rev-vdW-DF2 predicts that trigonal VZrI6 (P-31m) has a net magnetic moment of 0.35 μB per atom.
WC predicts that rhombohedral ZrNiO3 (R-3) (in the NiTiO3 lattice) has a net magnetic moment of 0.40 μB per atom.
LAK predicts that rhombohedral BiOsBa2O6 (R-3) (remark: doubtful: the run may have ended in a false, metastable or unconverged electronic or spin state) has a net magnetic moment of 0.00 μB per atom.
HSE predicts that V2FePtNi4Pd4 (P1) (remark: doubtful: the cell isn't fully relaxed) has a net magnetic moment of 0.93 μB per atom.
r2SCAN+D3(BJ) gives triclinic C10H2CuF12O4 (P-1) (pressurized to 1 GPa) a net magnetic moment of 0.03 μB per atom.
DFT-LDA gives Cu2CoGaSe4 (Fmm2) (spins parallel) a net magnetic moment of 0.24 μB per atom.
HISS gives monoclinic Al4Y3GdO12 (Pm) a net magnetic moment of 0.35 μB per atom.
GGA-PBEsol gives rhombohedral YGdSb2 (R-3m) a net magnetic moment of 1.74 μB per atom.
TM predicts that orthorhombic Cu2Fe3Ni3 (Cmmm) has a net magnetic moment of 1.28 μB per atom.
PBEsol+SOC predicts that tetragonal Cu2FeMgN (P4/mmm) has a net magnetic moment of 0.00 μB per atom.
HSE predicts that perovskite RuYO3 has a net magnetic moment of 0.20 μB per atom.
BEEF-vdW predicts that orthorhombic Co6TiTa (Pmm2) (under biaxial strain of +2% in the (001) plane) has a net magnetic moment of 0.57 μB per atom.
HSE predicts that triclinic FeCuBr2I2 (P1) (under biaxial strain of +1% in the (010) plane) has a net magnetic moment of 0.00 μB per atom.
BLYP predicts that Mo3Pt3Co2 (Pmm2) has a net magnetic moment of 0.35 μB per atom.
GGA-PBEsol gives tetragonal ZnCo2Sc3 (P4/mmm) a net magnetic moment of 0.05 μB per atom.
r²SCAN gives rhombohedral MnBa3O4 (R-3c) a net magnetic moment of 0.38 μB per atom.